- CuFeTeO6 (space group P4_2nm, no. 102): HSE calculated min. direct gap 1.70 eV, bandgap calculated with spin–orbit coupling (SOC) 1.63 eV
- C6H18N2O6P2 (space group P2_1/c, no. 14): HSE calculated min. direct gap 7.47 eV, bandgap calculated with spin–orbit coupling (SOC) 7.45 eV
- CeSbBr6 (space group C2/m, no. 12): HSE calculated min. direct gap 3.22 eV
- BaCeCl4 (space group C2/c, no. 15): HSE calculated min. direct gap 0.97 eV